1. one additional Cl atom incorporated in an amorphous Ta₅₀C₂₅N₂₅ matrix, in one cell, at the highest saddle of the easiest endless path, with nearby atoms Ta 2.34, Ta 2.35, Ta 2.35, N 2.57, Ta 2.57 Å away, without zero-point energy: RPBE on rescaled r2SCAN geometries (remark: not checked against measurements; for H in metallic glasses such barriers are mostly above the measured ones; a learned potential made the glass) permeation activation energy (per atom, referenced to gas-phase Cl₂) 3.19 eV
2. an extra C atom in amorphous Ti42C17N41, in one cell, at the highest saddle of the easiest endless path, with nearby atoms N 1.37, Ti 2.12, Ti 2.16, Ti 2.68 Å away, without zero-point energy: DFT-r2SCAN (remark: not checked against measurements; one hop may have a higher saddle; an unconverged hop may be higher; exchange with the host's own atoms wasn't searched, and may be easier; for H in metallic glasses such barriers are mostly above the measured ones; a learned potential made the glass) activation energy for permeation per atom, referenced to carbon in diamond 3.08 eV
3. an extra O atom in amorphous Ru50Zr50, in one cell, at the highest saddle of the easiest endless path, with nearby atoms Zr 2.07, Ru 2.11, Zr 2.19, Ru 2.34 Å away, without zero-point energy: DFT-r2SCAN (remark: not checked against measurements; for H in metallic glasses such barriers are mostly above the measured ones; a learned potential made the glass) permeability activation energy EΦ per atom referenced to ³O₂(g) -2.86 eV, Ea,diff 1.96 eV
4. an extra N atom in amorphous Ru80P20, mean over cells, without zero-point energy: RPBE on rescaled r2SCAN geometries (remark: not checked against measurements; for H in metallic glasses such barriers are mostly above the measured ones; a learned potential made the glass) permeation activation energy (per atom, referenced to gas-phase N₂) 2.01 eV, Ea,diff 1.19 eV
5. one additional O atom incorporated in an amorphous Hf₄₁Si₁₁N₄₈ matrix, mean of the supercells, without zero-point correction: RPBE on rescaled r2SCAN geometries (remark: not checked against measurements; an unconverged hop may be higher; the glass itself settled at a saddle, which makes this unsure; for H in metallic glasses such barriers are mostly above the measured ones; a learned potential made the glass) permeability activation energy EΦ per atom referenced to ³O₂(g) -2.06 eV
6. an extra N atom in amorphous Mo2C, mean over cells, without zero-point energy: PBEsol on rescaled r2SCAN geometries (remark: not checked against measurements; a saddle's energy may be too low, if the glass itself settled; a cell of the glass isn't fully settled; the settled glass's own saddles weren't calculated, which makes the barrier unsure; for H in metallic glasses such barriers are mostly above the measured ones; a learned potential made the glass) permeation activation energy (per atom, referenced to gas-phase N₂) 1.08 eV
7. an extra O atom in amorphous NbN, in one cell, at the highest saddle of the easiest endless path, with nearby atoms Nb 2.09, Nb 2.13, Nb 2.21, Nb 2.29, Nb 2.36 Å away, without zero-point energy: PBEsol on rescaled r2SCAN geometries (remark: not checked against measurements; a cell of the glass isn't fully settled; the settled glass's own saddles weren't calculated, which makes the barrier unsure; for H in metallic glasses such barriers are mostly above the measured ones; a learned potential made the glass) permeability activation energy EΦ per atom referenced to ³O₂(g) -1.30 eV, Ea,diff 2.72 eV
8. one additional F atom incorporated in an amorphous W₃₆Si₁₄N₅₀ matrix, in one cell, at the highest saddle of the easiest endless path, with nearby atoms Si 1.76, W 2.05, N 2.25 Å away, without zero-point energy: RPBE on rescaled r2SCAN geometries (remark: not checked against measurements; for H in metallic glasses such barriers are mostly above the measured ones; a learned potential made the glass) permeation activation energy (per atom, referenced to gas-phase F₂) 0.08 eV
9. one additional F atom incorporated in an amorphous Ta₇₅Si₂₅ matrix, without zero-point correction, top of the lowest-barrier long-range migration path in one cell, tantalum neighbors at 2.10, 2.11 and 2.47 Å: RPBE on rescaled r2SCAN geometries (remark: not checked against measurements; for H in metallic glasses such barriers are mostly above the measured ones; a learned potential made the glass) permeation activation energy (per atom, referenced to gas-phase F₂) -0.37 eV, Ea,diff 1.37 eV
10. an extra S atom in amorphous Ti35Si22N43, mean over cells, without zero-point energy: RPBE on rescaled r2SCAN geometries (remark: not checked against measurements; the glass itself settled at a saddle, which makes this unsure; for H in metallic glasses such barriers are mostly above the measured ones; a learned potential made the glass) permeability activation energy EΦ per atom referenced to ³S₂(g) 1.51 eV
11. one additional Ar atom incorporated in an amorphous Ti₃₅Al₁₅N₅₀ matrix, in one cell, at the highest saddle of the easiest endless path, with nearby atoms Ti 2.41, Ti 2.49, Ti 2.60, N 2.64, N 2.66, Ti 2.66, N 2.72, N 2.76, Ti 2.84 Å away, without zero-point energy: PBEsol on rescaled r2SCAN geometries (remark: not checked against measurements; an unconverged hop may be higher; for H in metallic glasses such barriers are mostly above the measured ones; a learned potential made the glass) solution energy plus diffusion barrier per atom, from Ar gas 6.71 eV
12. an extra C atom in amorphous Ru80P20, in one cell, at the highest saddle of the easiest endless path, with nearby atoms Ru 1.87, Ru 1.88, Ru 2.03, Ru 2.05 Å away, without zero-point energy: RPBE on rescaled r2SCAN geometries (remark: not checked against measurements; for H in metallic glasses such barriers are mostly above the measured ones; a learned potential made the glass) activation energy for permeation per atom, referenced to carbon in diamond 1.79 eV, Ea,diff 1.18 eV
13. one additional N atom incorporated in an amorphous TiN matrix, mean of the supercells, without zero-point correction: RPBE on rescaled r2SCAN geometries (remark: not checked against measurements; exchange with the host's own atoms wasn't searched, and may be easier; for H in metallic glasses such barriers are mostly above the measured ones; a learned potential made the glass) permeation activation energy (per atom, referenced to gas-phase N₂) 1.64 eV
14. an extra C atom in amorphous Ir45Ta55, in one cell, at the highest saddle of the easiest endless path, with nearby atoms Ir 1.99, Ta 2.06, Ta 2.12 Å away, without zero-point energy: PBEsol on rescaled r2SCAN geometries (remark: not checked against measurements; for H in metallic glasses such barriers are mostly above the measured ones; a learned potential made the glass) activation energy for permeation per atom, referenced to carbon in diamond 1.38 eV, Ea,diff 2.97 eV
15. one additional F atom incorporated in an amorphous Ru₃₇Ta₃₇N₂₆ matrix, single model, transition state limiting the easiest long-range path, neighbours Ta (2.07 Å), Ta (2.12 Å), Ru (2.17 Å), ZPE not included: PBEsol on rescaled r2SCAN geometries (remark: not checked against measurements; for H in metallic glasses such barriers are mostly above the measured ones; a learned potential made the glass) permeation activation energy (per atom, referenced to gas-phase F₂) -0.28 eV
16. one additional B atom incorporated in an amorphous Al₆₀Ti₄₀ matrix, mean of the supercells, without zero-point correction: DFT-r2SCAN (remark: not checked against measurements; a learned potential made the glass) activation energy of permeation per B atom, w.r.t. α-rhombohedral B 1.08 eV
17. one additional He atom incorporated in an amorphous Ta₄N₅ matrix, mean of the supercells, without zero-point correction: RPBE on rescaled r2SCAN geometries (remark: not checked against measurements; a cell of the glass isn't fully settled; the settled glass's own saddles weren't calculated, which makes the barrier unsure; for H in metallic glasses such barriers are mostly above the measured ones; a learned potential made the glass) solution energy plus diffusion barrier per atom, from He gas 3.61 eV, Ea,diff 2.74 eV
18. one additional H atom incorporated in an amorphous Ru₃₇Ta₃₇N₂₆ matrix, single cell, highest saddle of the easiest percolating path, neighbours Ru 1.67, Ta 1.78, Ta 1.81 Å, no ZPE: PBEsol on rescaled r2SCAN geometries (remark: not checked against measurements; for H in metallic glasses such barriers are mostly above the measured ones; a learned potential made the glass) permeation activation energy (per atom, referenced to gas-phase H₂) 0.30 eV, Ea,diff 0.64 eV
19. an extra O atom in amorphous W2N, in one cell, at the highest saddle of the easiest endless path, with nearby atoms W 1.92, W 1.94, W 2.19, W 2.23 Å away, without zero-point energy: DFT-r2SCAN (remark: not checked against measurements; a cell of the glass isn't fully settled; the settled glass's own saddles weren't calculated, which makes the barrier unsure; for H in metallic glasses such barriers are mostly above the measured ones; a learned potential made the glass) permeability activation energy EΦ per atom referenced to ³O₂(g) 0.01 eV
20. one additional S atom incorporated in an amorphous WN matrix, one cell, rate-limiting saddle of the minimum-barrier percolation path, N at 2.17 Å, W at 2.25, 2.26, 2.58, 2.64 and 2.84 Å, without ZPE correction: PBEsol on rescaled r2SCAN geometries (remark: not checked against measurements; an unconverged hop may be higher; for H in metallic glasses such barriers are mostly above the measured ones; a learned potential made the glass) permeability activation energy EΦ per atom referenced to ³S₂(g) 2.71 eV
21. one additional F atom incorporated in an amorphous Ta₄N matrix, one cell, highest saddle on the easiest endless route, nearby Ta at 2.15, 2.17, 2.23, 2.30 Å, excluding ZPE: PBEsol on rescaled r2SCAN geometries (remark: not checked against measurements; for H in metallic glasses such barriers are mostly above the measured ones; a learned potential made the glass) permeation activation energy (per atom, referenced to gas-phase F₂) -1.06 eV
22. one additional Br atom incorporated in an amorphous Ti₃₇Al₂₇C₃₆ matrix, mean of the supercells, without zero-point correction: PBEsol on rescaled r2SCAN geometries (remark: not checked against measurements; the chain of hops may not join up in DFT; for H in metallic glasses such barriers are mostly above the measured ones; a learned potential made the glass) permeation activation energy (per atom, referenced to gas-phase Br₂) 2.94 eV
23. one additional Ar atom incorporated in an amorphous Ta₂N matrix, mean of the supercells, without zero-point correction: DFT-r2SCAN (remark: not checked against measurements; the chain of hops may not join up in DFT; leaves out a cell with no converged saddle; for H in metallic glasses such barriers are mostly above the measured ones; a learned potential made the glass) solution energy plus diffusion barrier per atom, from Ar gas 9.18 eV